Simulation summary

Bi₂SbAsSeTe₅ [Pm], two-dimensional crystal, 1L by PBE+D3(BJ) -> computed VBM–CBM gap 0.5 eV